Na on Mg's site next to a vacancy of Mg in MgO (space group Fm-3m) (charge -1, spin 1, about C2v symmetry, nucleus: Mg with 6 O at 2.02 to 2.16 Å, 2.02 Å from the atom with the most spin, mean of 2 alike) was studied in r²SCAN on HSE06 geometries (remark: the isotropic part lacks core polarization), where its isotropic ²⁵Mg hyperfine coupling a equals 1.35 MHz and its axial ²⁵Mg hyperfine coupling b (A∥ = a + 2b) equals -0.12 MHz. Within DD-PBE0 on HSE06 geometries, La on the Hf site neighboring Mg on the Hf site in o-hafnia (space group Pca2₁) (charge 0, spin 1/2, about C1 symmetry, nucleus: Mg with 7 O at 2.00 to 2.46 Å, part of the defect, 2.46 Å from the atom with the most spin) (remark: the electron may be partly the host's own; the isotropic part lacks core polarization) is found to have an isotropic ²⁵Mg hyperfine coupling a of 0.74 MHz and an axial ²⁵Mg hyperfine coupling b (A∥ = a + 2b) of -0.23 MHz. Mg on C's site next to a vacancy of C in C (space group Fd-3m) (charge -1, spin 3/2, about C2h symmetry, nucleus: Mg with 6 C at 2.06 to 2.09 Å, part of the defect, 2.08 Å from the atom with the most spin) was studied in DD-PBE0 on HSE06 geometries (remark: the ground state is unsure; the isotropic part lacks core polarization), where its isotropic ²⁵Mg hyperfine coupling a equals 8.37 MHz and its axial ²⁵Mg hyperfine coupling b (A∥ = a + 2b) equals -1.89 MHz. Mg on Si's site next to interstitial C in 4H-SiC (space group P63mc) (4H polytype, charge -1, spin 1/2, on the quasi-cubic site of Si, about Cs symmetry, nucleus: Mg with 5 C at 2.05 to 2.22 Å, part of the defect, 2.22 Å from the atom with the most spin) was studied in PBEsol on HSE06 geometries (remark: the isotropic part lacks core polarization), where its isotropic ²⁵Mg hyperfine coupling a equals 0.67 MHz and its axial ²⁵Mg hyperfine coupling b (A∥ = a + 2b) equals 0.11 MHz.